Computed values

Calculations on the etch step *Ga + *NH2 + HF(g) + H2O(g) → *Ga-F + H2O(g) + NH3(g) (HF turning NH2 into NH3, with H2O as the proton's relay) on (0001) surface of GaN with three quarters of the topmost gallium atoms capped by NH2 and the remainder by NH3 (surface unit cell of 1.05 nm²) with r²SCAN+rVV10 (remark: not checked against measurements; includes a rearrangement after desorption; the polar slab has an unscreened field) yield an energy required to desorb both product molecules into the gas phase of -0.95 eV.